Computed values

formula & symmetry & method & result & measured \\
\hline
NaGeP & R3m, rhombohedral & HSE06+D3 & E_f -0.33 eV per atom & - \\
ScZr5Cu2Ga2Si7S2 & Pmmn, orthorhombic & DFT-LDA & bulk modulus B 131 GPa & - \\
Ga2S3 & P63cm, hexagonal & r2SCAN+rVV10 & crystal density 2.82 g/cc; signed distance to the hull of all other phases (positive above) 35 meV per atom; atomization energy per atom 3.84 eV per atom & Ga2S3 (Cc): cohesive energy = 3.92 eV per atom (heats of formation); Ga2S3 (monoclinic, Cc): density = 3.7 g/cm³ (298 K) \\
Rb2CeS3 & C2/m, monoclinic & r2SCAN+rVV10 & calculated bandgap 1.36 eV & - \\
Ba2PdF6 & Cmce, orthorhombic & r2SCAN+rVV10 & calculated bandgap 2.04 eV & - \\
MnRh2ZnSb & P4/nmm, tetragonal & GGA-PBEsol & bulk modulus B 130 GPa & - \\
CsLaTe2 & Pmmn, orthorhombic & r2SCAN+rVV10 & weighted surface energy γ̄ (Wulff shape) 0.30 J m⁻²; percentage area of the main crystallographic form in the equilibrium habit 40 %; ECS flatness 1.06; elongation of the Wulff shape 1.68; particle sphericity from the Wulff construction 0.82; energy of formation of a 5 nm nanocrystal -1.579 eV per atom & - \\
Zr3Ru2OsB3 & Pmma & r²SCAN & E_f -0.74 eV per atom & - \\